First-principles data

A neutral Cd vacancy (site 2 of 4) in Cd4Zn3S6Se (space group R3m) (42-atom cell, from the pure elements) was studied in r²SCAN, where its ΔE$_{f}$ equals 4.24 eV.

Within PBEsol+DMFT, monoclinic Ir$_{2}$Cr$_{2}$C (space group C2/m, #12) is found to have a max. long-lived d moment (PM state) of 0.213 Bohr magnetons, a largest instantaneous d-shell magnetic moment of 1.887 Bohr magnetons and a quasi-particle mass in units of the bare band mass of 1.160.

orthorhombic PtAl$_{7}$Fe$_{8}$ (space group Cmmm, #65) (middle pair) was studied in r²SCAN, where its near-Fermi-level density of states (DOS, window half-width ≈ 0.4 eV) equals 1.013 states/eV per atom, its degree of spin polarisation around E$_{F}$ equals -63.68 %, its total magnetic moment per cell equals 31.78 Bohr magnetons and its highest spin magnetic moment among all atomic sites equals 2.171 Bohr magnetons.

Sn substituting for Sc in KScTi2O6 (space group C2/c) (1 in 4) was studied in GGA-PBEsol, where its total magnetic moment per cell equals 1 Bohr magnetons and its highest spin magnetic moment among all atomic sites equals 0.136 Bohr magnetons.

The (1 1 0) surface of tetragonal RuW$_{2}$Ta$_{3}$ (space group P4/mmm, #123) (4.5 Å film) was studied in vdW-DF2, where its vacuum work function equals 4.76 eV.

O-site S (site 2 of 6) in orthorhombic TaScMgO$_{5}$ (space group Amm2, #38) (1 in 30) was studied in SevenNet-l3i5+D3(BJ) (machine-learned potential) (remark: doubtful), where its substitution energy E$_{sub}$ equals 4.39 eV.

Within DFT-LDA, orthorhombic GaZnIrFe$_{2}$RuTi$_{2}$ (space group I2$_{1}$2$_{1}$2$_{1}$, #24) is found to have a near-Fermi-level density of states (DOS, window half-width ≈ 0.4 eV) of 0.877 states/eV per atom, a degree of spin polarisation around E$_{F}$ of -49.92 % and a highest spin magnetic moment among all atomic sites of 1.046 Bohr magnetons.

Within HSE12, a neutral Cu-on-In antisite defect in trigonal In$_{3}$CuRh$_{2}$La$_{3}$ (space group P31m, #157) (27-atom cell) is found to have a near-Fermi-level density of states (DOS, window half-width ≈ 0.4 eV) of 0.480 states/eV per atom.